First-principles data

Sr2Pt3Ge [R-3m]
functional: MACE-MPA-0 (machine-learned potential)
V/N: 20.4 A^3/atom

ordered GaTe<sub>0.5</sub>Se<sub>0.5</sub> [R3m, #160]
functional: DFT-LDA
V/N: 26.1 A^3/atom